Calculated properties

[r²SCAN] amorphous oxide with a metal composition of In:Ga:Zn = 4:2:3, In atom (bonded to 5 O and 1 H; to 5 O without the defect; 1.87 Å from the defect) at an O vacancy holding one H (charge -1; as H on metal; the missing O was bonded to 2 In and 1 Ga; nearest metals In at 1.9 Å, In at 2.1 Å, Ga at 2.9 Å, In at 3.1 Å and Ga at 3.2 Å) (remark: not checked against measurements; a learned potential made the glass; it may ionize in a larger cell; metals trap two of the electrons, and in HSE06 such forms are almost never as stable as charge +1; includes a lasting rearrangement of the glass; without the cell's charged background, about 0.2 eV higher per unit of positive charge; with the core hole its sign may differ): initial-state chemical shift of the In 1s binding energy from its mean in the defect-free film = 0.14 eV, change in the atom's initial-state In 1s binding energy on introducing the defect = -0.08 eV
[r²SCAN] amorphous In-Ga-Zn oxide (In:Ga:Zn = 1:3:6), In atom (with a share of the trapped electrons; neighbours O at 2.05, 2.15, 2.21 and 2.24 Å; nearest metal Ga at 2.60 Å; 4.67 Å from the defect) at an O vacancy holding one H (charge -1; as H on metal; the missing O was bonded to 2 In, 1 Ga and 1 Zn; nearest metals In at 2.0 Å, Zn at 2.0 Å, Ga at 2.5 Å, In at 2.6 Å and Zn at 3.1 Å) (remark: not checked against measurements; a learned potential made the glass; the structure isn't a minimum in HSE06; metals trap two of the electrons, and in HSE06 such forms are almost never as stable as charge +1; includes a lasting rearrangement of the glass; without the cell's charged background, about 0.2 eV higher per unit of positive charge; with the core hole its sign may differ): initial-state chemical shift of the In 1s binding energy from its mean in the defect-free film = -0.06 eV, change in the atom's initial-state In 1s binding energy on introducing the defect = -0.03 eV
[r²SCAN] amorphous InGaZnO4 of low density (5.53 g/cm³), In atom (neighbours O at 2.05, 2.07, 2.13, 2.13 and 2.17 Å; nearest metal Ga at 2.94 Å; 2.67 Å from the defect) at interstitial H (charge +1; as a hydroxyl; nearest metals In at 2.6 Å, In at 2.7 Å, Zn at 2.8 Å, Zn at 3.0 Å and In at 3.1 Å) (remark: not checked against measurements; a learned potential made the glass; without the cell's charged background, about 0.2 eV higher per unit of positive charge; with the core hole its sign may differ): initial-state chemical shift of the In 1s binding energy from its mean in the defect-free film = 0.18 eV, change in the atom's initial-state In 1s binding energy on introducing the defect = 0.27 eV
[r²SCAN] amorphous oxide with a metal composition of In:Ga:Zn = 3:1:1, In atom (bonded to 5 O; to 6 O without the defect; 2.64 Å from the defect) at an O vacancy (charge +2; the missing O was bonded to 3 In; nearest metals In at 2.6 Å, In at 2.6 Å, In at 2.7 Å, In at 3.1 Å and In at 3.5 Å) (remark: not checked against measurements; a learned potential made the glass; without the cell's charged background, about 0.2 eV higher per unit of positive charge; with the core hole its sign may differ): initial-state chemical shift of the In 1s binding energy from its mean in the defect-free film = 0.29 eV, change in the atom's initial-state In 1s binding energy on introducing the defect = 0.28 eV
[r²SCAN] amorphous ternary oxide containing indium and gallium in a mole ratio of 2 to 1, In atom (bonded to 6 O; to 5 O without the defect; 3.36 Å from the defect) at an O vacancy (charge 0; the missing O was bonded to 1 In and 2 Ga; nearest metals In at 1.7 Å, Ga at 1.8 Å, Ga at 2.5 Å, Ga at 3.3 Å and In at 3.4 Å) (remark: not checked against measurements; a learned potential made the glass; includes a lasting rearrangement of the glass; with the core hole its sign may differ): initial-state chemical shift of the In 1s binding energy from its mean in the defect-free film = 0.53 eV, change in the atom's initial-state In 1s binding energy on introducing the defect = -0.07 eV
[r²SCAN] In2O3 in the amorphous phase, In atom (bonded to 5 O; 2.84 Å from the defect) at interstitial H (charge -1; as a hydroxyl; nearest metals In at 2.6 Å, In at 2.7 Å, In at 2.7 Å, In at 2.8 Å and In at 2.9 Å) (remark: not checked against measurements; a learned potential made the glass; it may ionize in a larger cell; metals trap two of the electrons, and in HSE06 such forms are almost never as stable as charge +1; without the cell's charged background, about 0.2 eV higher per unit of positive charge; with the core hole its sign may differ): initial-state chemical shift of the In 1s binding energy from its mean in the defect-free film = 0.37 eV, change in the atom's initial-state In 1s binding energy on introducing the defect = 0.06 eV
[r²SCAN] amorphous In-Ga oxide (In:Ga = 3:1), In atom (bonded to 5 O; 2.70 Å from the defect) at interstitial H (charge -1; as a hydroxyl; nearest metals In at 2.7 Å, In at 2.7 Å, In at 2.7 Å, Ga at 2.8 Å and In at 3.2 Å) (remark: not checked against measurements; a learned potential made the glass; metals trap two of the electrons, and in HSE06 such forms are almost never as stable as charge +1; includes a lasting rearrangement of the glass; without the cell's charged background, about 0.2 eV higher per unit of positive charge; with the core hole its sign may differ): initial-state chemical shift of the In 1s binding energy from its mean in the defect-free film = 0.06 eV, change in the atom's initial-state In 1s binding energy on introducing the defect = 0.45 eV
[r²SCAN] amorphous ternary oxide containing indium and gallium in a mole ratio of 1 to 1, In atom (bonded to 6 O; 3.14 Å from the defect) at interstitial H (charge -1; as a hydroxyl; nearest metals Ga at 2.5 Å, In at 2.7 Å, Ga at 2.8 Å, In at 3.1 Å and Ga at 3.3 Å) (remark: not checked against measurements; a learned potential made the glass; it may ionize in a larger cell; metals trap two of the electrons, and in HSE06 such forms are almost never as stable as charge +1; includes a lasting rearrangement of the glass; without the cell's charged background, about 0.2 eV higher per unit of positive charge; with the core hole its sign may differ): initial-state chemical shift of the In 1s binding energy from its mean in the defect-free film = 0.05 eV, change in the atom's initial-state In 1s binding energy on introducing the defect = -0.26 eV
[r²SCAN] amorphous ternary oxide containing indium and zinc in a mole ratio of 2 to 1, In atom (with a share of the trapped electrons; neighbours O at 2.14, 2.23, 2.23, 2.26 and 2.48 Å; nearest metal Zn at 3.07 Å; 3.73 Å from the defect) at interstitial H (charge -1; as a hydroxyl; nearest metals Zn at 2.6 Å, In at 2.7 Å, In at 2.8 Å, Zn at 2.9 Å and In at 3.1 Å) (remark: not checked against measurements; a learned potential made the glass; it may ionize in a larger cell; metals trap two of the electrons, and in HSE06 such forms are almost never as stable as charge +1; without the cell's charged background, about 0.2 eV higher per unit of positive charge; with the core hole its sign may differ): initial-state chemical shift of the In 1s binding energy from its mean in the defect-free film = 0.31 eV, change in the atom's initial-state In 1s binding energy on introducing the defect = 0.15 eV
[r²SCAN] amorphous In-Ga-Zn oxide (In:Ga:Zn = 2:1:1), In atom (bonded to 5 O; 3.10 Å from the defect) at interstitial H (charge -1; as H on metal; nearest metals Ga at 1.8 Å, In at 2.0 Å, Zn at 2.5 Å, In at 3.1 Å and Ga at 3.2 Å) (remark: not checked against measurements; a learned potential made the glass; usually not the lowest form at this charge; without the cell's charged background, about 0.2 eV higher per unit of positive charge; with the core hole its sign may differ): initial-state chemical shift of the In 1s binding energy from its mean in the defect-free film = -0.37 eV, change in the atom's initial-state In 1s binding energy on introducing the defect = -0.06 eV
[r²SCAN] amorphous oxide with a metal composition of In:Ga:Zn = 5:1:6, In atom (bonded to 5 O; 3.07 Å from the defect) at interstitial H (charge -1; as a hydroxyl; nearest metals Zn at 2.4 Å, In at 2.6 Å, In at 2.8 Å, In at 2.9 Å and In at 3.1 Å) (remark: not checked against measurements; a learned potential made the glass; metals trap two of the electrons, and in HSE06 such forms are almost never as stable as charge +1; includes a lasting rearrangement of the glass; without the cell's charged background, about 0.2 eV higher per unit of positive charge; with the core hole its sign may differ): initial-state chemical shift of the In 1s binding energy from its mean in the defect-free film = 0.39 eV, change in the atom's initial-state In 1s binding energy on introducing the defect = 0.20 eV
[r²SCAN] amorphous In-Ga-Zn oxide (In:Ga:Zn = 3:1:2), In atom (bonded to 6 O; 3.22 Å from the defect) at an O vacancy holding one H (charge -1; as H on metal; the missing O was bonded to 3 In and 1 Zn; nearest metals In at 1.7 Å, In at 2.1 Å, In at 2.5 Å, In at 2.7 Å and Zn at 3.7 Å) (remark: not checked against measurements; a learned potential made the glass; it may ionize in a larger cell; metals trap two of the electrons, and in HSE06 such forms are almost never as stable as charge +1; without the cell's charged background, about 0.2 eV higher per unit of positive charge; with the core hole its sign may differ): initial-state chemical shift of the In 1s binding energy from its mean in the defect-free film = -0.53 eV, change in the atom's initial-state In 1s binding energy on introducing the defect = -0.17 eV
[r²SCAN] amorphous oxide with a metal composition of In:Ga:Zn = 2:1:2, In atom (with a share of the trapped electrons; neighbours O at 2.14, 2.18, 2.33 and 2.60 Å; nearest metal In at 2.81 Å; 4.12 Å from the defect) at interstitial H (charge -1; as a hydroxyl; nearest metals Zn at 2.3 Å, Zn at 2.4 Å, In at 2.5 Å, In at 2.7 Å and In at 3.3 Å) (remark: not checked against measurements; a learned potential made the glass; metals trap two of the electrons, and in HSE06 such forms are almost never as stable as charge +1; includes a lasting rearrangement of the glass; without the cell's charged background, about 0.2 eV higher per unit of positive charge; with the core hole its sign may differ): initial-state chemical shift of the In 1s binding energy from its mean in the defect-free film = 0.33 eV, change in the atom's initial-state In 1s binding energy on introducing the defect = 0.14 eV
[r²SCAN] amorphous ternary oxide containing indium and gallium in a mole ratio of 1 to 2, In atom (bonded to 5 O; to 6 O without the defect; 2.33 Å from the defect) at an O vacancy holding one H (charge +1; as H on metal; the missing O was bonded to 1 In and 2 Ga; nearest metals Ga at 1.9 Å, Ga at 2.0 Å, In at 2.3 Å, In at 3.3 Å and Ga at 3.5 Å) (remark: not checked against measurements; a learned potential made the glass; without the cell's charged background, about 0.2 eV higher per unit of positive charge; with the core hole its sign may differ): initial-state chemical shift of the In 1s binding energy from its mean in the defect-free film = 0.18 eV, change in the atom's initial-state In 1s binding energy on introducing the defect = 0.47 eV
[r²SCAN] amorphous In-Ga-Zn oxide (In:Ga:Zn = 4:1:1), In atom (bonded to 5 O; to 6 O without the defect; 3.02 Å from the defect) at interstitial H (charge -1; as H on metal; nearest metals Zn at 1.8 Å, In at 1.8 Å, In at 2.8 Å, Ga at 2.9 Å and In at 3.0 Å) (remark: not checked against measurements; a learned potential made the glass; usually not the lowest form at this charge; without the cell's charged background, about 0.2 eV higher per unit of positive charge; with the core hole its sign may differ): initial-state chemical shift of the In 1s binding energy from its mean in the defect-free film = -0.10 eV, change in the atom's initial-state In 1s binding energy on introducing the defect = 0.05 eV
[r²SCAN] amorphous ternary oxide containing indium and zinc in a mole ratio of 1 to 2, In atom (with a share of the trapped electrons; neighbours O at 2.15, 2.21, 2.24 and 2.62 Å; nearest metal Zn at 2.62 Å; 3.01 Å from the defect) at interstitial H (charge -1; as a hydroxyl; nearest metals Zn at 2.3 Å, Zn at 2.6 Å, Zn at 2.6 Å, Zn at 2.6 Å and Zn at 2.7 Å) (remark: not checked against measurements; a learned potential made the glass; it may ionize in a larger cell; metals trap two of the electrons, and in HSE06 such forms are almost never as stable as charge +1; without the cell's charged background, about 0.2 eV higher per unit of positive charge; with the core hole its sign may differ): initial-state chemical shift of the In 1s binding energy from its mean in the defect-free film = 0.39 eV, change in the atom's initial-state In 1s binding energy on introducing the defect = 0.12 eV
[r²SCAN] amorphous ternary oxide containing indium and zinc in a mole ratio of 1 to 1, In atom (bonded to 5 O; to 6 O without the defect; 2.60 Å from the defect) at an O vacancy (charge +2; the missing O was bonded to 3 In and 1 Zn; nearest metals In at 2.1 Å, Zn at 2.5 Å, In at 2.6 Å, In at 2.6 Å and In at 3.5 Å) (remark: not checked against measurements; a learned potential made the glass; includes a lasting rearrangement of the glass; without the cell's charged background, about 0.2 eV higher per unit of positive charge; with the core hole its sign may differ): initial-state chemical shift of the In 1s binding energy from its mean in the defect-free film = -0.27 eV, change in the atom's initial-state In 1s binding energy on introducing the defect = -0.23 eV
[r²SCAN] amorphous oxide with a metal composition of In:Ga:Zn = 10:1:1, In atom (with a share of the trapped electrons; neighbours O at 2.09, 2.10 and 2.17 Å; nearest metal In at 3.01 Å; 1.44 Å from the defect) at an O vacancy (charge 0; the missing O was bonded to 3 In; nearest metals In at 1.4 Å, In at 2.1 Å, In at 2.2 Å, In at 3.2 Å and In at 3.6 Å) (remark: not checked against measurements; a learned potential made the glass; with the core hole its sign may differ): initial-state chemical shift of the In 1s binding energy from its mean in the defect-free film = 0.33 eV, change in the atom's initial-state In 1s binding energy on introducing the defect = 0.22 eV
[r²SCAN] amorphous ternary oxide containing indium and zinc in a mole ratio of 5 to 1, In atom (bonded to 6 O; 3.84 Å from the defect) at an O vacancy (charge 0; the missing O was bonded to 4 In; nearest metals In at 2.1 Å, In at 2.2 Å, In at 2.6 Å, In at 2.7 Å and Zn at 3.3 Å) (remark: not checked against measurements; a learned potential made the glass; the structure isn't a minimum in HSE06; with the core hole its sign may differ): initial-state chemical shift of the In 1s binding energy from its mean in the defect-free film = -0.18 eV, change in the atom's initial-state In 1s binding energy on introducing the defect = -0.02 eV
[r²SCAN] amorphous ternary oxide containing indium and zinc in a mole ratio of 1 to 5, In atom (bonded to 4 O; to 5 O without the defect; 2.13 Å from the defect) at an O vacancy (charge +2; the missing O was bonded to 3 In; nearest metals In at 2.1 Å, In at 2.3 Å, In at 2.9 Å, Zn at 2.9 Å and Zn at 3.1 Å) (remark: not checked against measurements; a learned potential made the glass; includes a lasting rearrangement of the glass; without the cell's charged background, about 0.2 eV higher per unit of positive charge; with the core hole its sign may differ): initial-state chemical shift of the In 1s binding energy from its mean in the defect-free film = 0.04 eV, change in the atom's initial-state In 1s binding energy on introducing the defect = -0.09 eV
[r²SCAN] amorphous oxide with a metal composition of In:Ga:Zn = 2:2:1, In atom (bonded to 5 O and 1 H; to 5 O without the defect; 1.91 Å from the defect) at interstitial H (charge -1; as H on metal; nearest metals Ga at 1.6 Å, In at 1.9 Å, Ga at 2.7 Å, Zn at 3.1 Å and Ga at 3.2 Å) (remark: not checked against measurements; a learned potential made the glass; usually not the lowest form at this charge; without the cell's charged background, about 0.2 eV higher per unit of positive charge; with the core hole its sign may differ): initial-state chemical shift of the In 1s binding energy from its mean in the defect-free film = -0.12 eV, change in the atom's initial-state In 1s binding energy on introducing the defect = -0.33 eV
[r²SCAN] amorphous oxide with a metal composition of In:Ga:Zn = 1:2:1, In atom (bonded to 6 O; 2.63 Å from the defect) at interstitial H (charge -1; as a hydroxyl; nearest metals Ga at 2.3 Å, In at 2.4 Å, Ga at 2.6 Å, Zn at 2.6 Å and In at 2.6 Å) (remark: not checked against measurements; a learned potential made the glass; metals trap two of the electrons, and in HSE06 such forms are almost never as stable as charge +1; includes a lasting rearrangement of the glass; without the cell's charged background, about 0.2 eV higher per unit of positive charge; with the core hole its sign may differ): initial-state chemical shift of the In 1s binding energy from its mean in the defect-free film = -0.35 eV, change in the atom's initial-state In 1s binding energy on introducing the defect = 0.27 eV